DFT results

crystal  symmetry  system  functional  remark  result  lab value
B2 IrGa  -  -  DFT (PBEsol)  doubtful: differences from other cells or methods may come from unequal k-meshes, smearings or other settings  bulk modulus 250 GPa  -
cubic caesium lead bromide  Pm3̄m, cubic  -1.5% uniaxial strain along [110]  PBE+D3(BJ)  -  energy relative to the unstrained cell 0.489 meV/atom; uniaxial stress, positive in tension -0.248 GPa  -
SiGe7  P-43m  -  DFT (PBE)  -  lowest optical phonon at the zone centre (negative if imaginary) 75.07 cm⁻¹  -
Na3As-type trisodium antimonide  -  -0.8% biaxial strain in the (0001) plane  GLLB-SC  -  computed smallest direct gap 1.925 eV  Na3Sb (hexagonal, P63/mmc): band gap 1.1 eV (n-type photocathode)